We ran DFT (r2SCAN) on TcIn22Sc8CdS48 (R3) and found that its mass density is 4.39 g/cc, its ΔE vs. competing phases is 58 meV atom⁻¹ and its crystal binding energy relative to isolated atoms is 4.00 eV/atom.
When Ca6Lu4CoNi15GaSi3 (P-1) is calculated with DFT (r2SCAN), the calculated band gap is 0.00 eV.
When ordered CdTe0.5Se0.5 (I-42d) is calculated with HSE06 with spin-orbit coupling, the HSE06 direct–fundamental gap difference including SOC is 0.00 eV and the Eg(HSE06) − Eg(HSE06+SOC) is 0.21 eV.
We ran DFT (r2SCAN) on the titanium oxide Ti9O17 (Cm) (remark: the magnetic order is undecided) and found that its net magnetic moment μ is 0.00 μB/atom.
When Al2PBr3 (I-42d) is calculated with hybrid DFT (HSE06), the calculated band gap is 3.88 eV.
When C51S (R3) is calculated with hybrid DFT (HSE06), the formation energy per atom is 0.28 eV/atom.
When the thallium vanadium oxide Tl3VO4 (I-43m) is calculated with DFT (LDA), the formation energy per atom is -1.61 eV/atom.
When the (102) face of copper aluminum antimonide Cu24Al7Sb (Amm2) is calculated with DFT (r2SCAN), the surface energy γ is 1.32 J m-2.
When an intermetallic AcSn3(10-11) slab (R-3m) is calculated with DFT (r2SCAN), the surface energy γ is 0.59 J m-2.
We ran DFT (r2SCAN) on the rhenium gold aluminum silicide ReAuAlSi (P4/nmm) and found that its atomic volume is 14.4 Å3/atom.
When the (11-20) face of sodium molybdenum selenide NaMo3Se3 (P6_3/m) is calculated with r²SCAN+rVV10, the surface energy γ is 0.36 J m-2.
We ran r²SCAN+rVV10 on the lanthanum lutetium selenide LaLuSe3 (Pnma) and found that its calculated band gap is 1.61 eV.
When an intermetallic FePd3(103) slab (P4/mmm) is calculated with DFT (r2SCAN), the surface energy γ is 1.72 J m-2.
When the sodium zirconium selenide NaZr3Se6 (P-31m) is calculated with DFT (r2SCAN), the atomic volume is 27.3 Å3/atom.
We ran DFT (r2SCAN) on the (001) face of potassium copper hafnium sulfide KCuHfS3 (Cmcm) and found that its surface energy γ is 0.53 J m-2.
When an ordered Ga0.5Al0.5N(101) slab (P-4m2) is calculated with DFT (r2SCAN) (remark: may be polar), the surface energy γ is 2.44 J m-2.
We ran r²SCAN+rVV10 on intermetallic CsPt3In4Ga2 (P3m1) and found that its formation energy per atom is -0.48 eV/atom.
We ran the study of a defect (r²SCAN, against HSE06's band edges, with one trapped carrier's self-interaction removed) on Na on Ba's site in Ba3PtZrSe4S2 (Cc) and found that its E_form (mid-gap Fermi level, growth conditions favoring the defect) is 0.24 eV.
When the (130) surface of Sc3Ti2Ge3 (Cmcm) is calculated with DFT (r2SCAN), the vacuum work function is 3.71 eV.
We ran DFT (r2SCAN) on ZnBeC2N4 (I2_12_12_1) and found that its calculated band gap is 4.17 eV.
We ran r²SCAN+U on the tin tungsten oxide Sn8W8O33 (P1) and found that its calculated direct band gap is 1.41 eV.
We ran r²SCAN+rVV10 on PtSbAs (Pbca) and found that its atomic volume is 20.6 Å3/atom.
When the iron gold oxide FeAuO3 (Pnma) is calculated with r²SCAN+U, the maximum local moment m_max is 3.76 Bohr magnetons, the saturation magnetic polarisation Js is 0.00 T and the energy of the lowest non-ferromagnetic order relative to the ferromagnetic state is -189 meV per magnetic atom.
When intermetallic Mn2RhAu (P4/nmm) is calculated with DFT (r2SCAN), the bulk elastic modulus is 139 GPa.